Computed values

Formula; Space group; System; Method; Remark; Result
the gas-phase dissociative ionization e⁻ + ZrS2 → ZrS⁺ + S + 2 e⁻; -; -; ωB97M-V//ωB97X-D3(BJ); not checked against measurements; thermochemical threshold energy at 0 K 11.84 eV
VSi2; P6222; interstitial Si; PBEsol; not checked against measurements; effective formation energy (stoichiometric crystal at 300 °C) 4.64 eV
amorphous InGaZnO4 surface with OH at an areal density of 6.9 nm⁻²; -; "Cl atom (in Cl4Si2; bonded to Si; one of 4 alike) of the adsorbed product of the step O-H* + O-Si(SiCl3)Cl2* → (O)2Si(SiCl3)Cl* + HCl (earlier: Si2Cl6 binds at O-H and loses Cl as HCl; SiCl3 = trichlorosilyl), surface coverage 0.86 nm⁻²"; HSE06 ΔSCF on r²SCAN+rVV10 geometries; "its lab check passed, but had no case like this; one small patch, and a learned potential made the glass; the surface is metastable, as it has a lower form; the product may have lower forms"; core-level Cl 2p3/2 binding energy (from the vacuum level of the adsorbate-free surface, calibrated to one measured line) 205.28 eV
Cl substituting for Ni at the NiAl(110)/Si-terminated 3C-SiC(111) coincidence interface; -; solute coverage 1 atom per 1.16 nm², 10:14 coincidence cell, 10.9° rotation, SiC strained 1.4% and -0.6%; RPBE; "not checked against measurements; an idealized interface, with no sites tried inside the SiC"; segregation energy from a substitutional site in bulk NiAl (negative if bound) (most stable site) -2.36 eV
gaseous TiCl3(OtBu); -; name: (tert-butoxo)trichlorotitanium; ωB97M-V//ωB97X-D3(BJ); -; change in the anion's energy on relaxing from the neutral's geometry -0.73 eV
reaction of H3PO4(aq) with the low-k SiOCH model cluster Si(OSiH3)2(CH3)-OSiH3 that cleaves the Si–O bond; -; with 3 extra explicit water molecules and 1 M etchant, via an associative route; ωB97M-V/SMD//B3LYP-D4; this method missed its lab check; "electronic energy of the reactant complex relative to the separated reactants -38.9 kJ/mol; electronic energy of the first transition state relative to the separated reactants (Si-O forms) 1.9 kJ/mol; electronic energy of the intermediate relative to the separated reactants (adduct) 2.6 kJ/mol; electronic energy of the second transition state relative to the separated reactants (Si-O breaks and H transfer) 18.1 kJ/mol; electronic energy of the product complex relative to the separated reactants -46.4 kJ/mol"
CH3CH2C* dissociation to CH3CHC* + H* at the (0001) surface of cobalt; -; -; harmonic transition-state theory on RPBE//rev-vdW-DF2; -; "log10 of the forward rate constant in s⁻¹ (200 °C) 5.3; log10 of the forward rate constant in s⁻¹ (300 °C) 6.6; log10 of the forward rate constant in s⁻¹ (400 °C) 7.5; log10 of the backward rate constant in s⁻¹ (300 °C, per site at unit coverages) 8.0"
gaseous Pt(CO)3(PH3)⁻; -; doublet, in loosely held pieces, anion of: tricarbonyl(phosphine)platinum; ωB97X-D3(BJ); -; zero-point energy 1.300 eV
reaction 2 Al(CH3)3(g) + 5 MoO2I2(g) → Mo(s) + 4 MoOI2(g) + 2 AlI(g) + 6 CO(g) + 9 H2(g); -; -; ωB97M-V with measured sublimation enthalpies; this method missed its lab check; reaction enthalpy at 298 K 12.25 eV
(0001) surface of β-Si3N4 terminated by NH2 (6.0 nm⁻²) and NH (6.0 nm⁻²); -; "etch step (*N)2(*NH)HfF + H2O(g) → (*N)2HfF(OH)···*NH2 (H2O adding across the Hf-N back bond (to *NH); Hf in place of the reacting Si atom; the site also has a dative bond to *NH), simulation cell of 1.50 nm²"; r²SCAN+rVV10; -; "highest occupied level of the slab (before the step, relative to vacuum) -4.55 eV; lowest unoccupied level of the slab (before the step, relative to vacuum) -0.70 eV; change in the cell's outward dipole (at the transition state, from the surface before the step) -0.04 e Å"
gas-phase reaction SiMe2Cl2 + H2O → SiMeCl2(OH) + CH4; -; -; transition-state theory on CCSD(T)//PBE0-D3(BJ); "not checked against measurements; the barrier from the reactants' complex may be much higher"; "log10 of the rate per molecule in s⁻¹ under 100 Pa of the co-reactant (200 °C) -19.6; log10 of the rate per molecule in s⁻¹ under 100 Pa of the co-reactant (300 °C) -15.8; log10 of the rate per molecule in s⁻¹ under 100 Pa of the co-reactant (400 °C) -13.1"
bare (010) surface of NiSi (space group Pnma, b < a and b < c); -; "C atom (in C4F6, which has no bond to the surface; bonded to 2 F and 2 C; one of 2 alike) of reacted octafluorocyclobutane (split into C4F6 (with no bond to the surface) and 2 × F (on Si)), surface coverage 0.89 nm⁻²"; r²SCAN on r²SCAN+rVV10 geometries; "the thin slab distorts; the surface is metastable, as it has a lower form; other products may be lower; a charge-transfer final state, so the main line may lie higher"; "Bader charge of C (with the core hole, counting its charge) 0.25 e; adsorbate's gain of Bader electrons with the core hole (which overstates the charge transfer) 0.52"